Compound	Space group	Theory	Volume per atom [Å³/atom]
KLaTi2O6	Amm2	PBE	12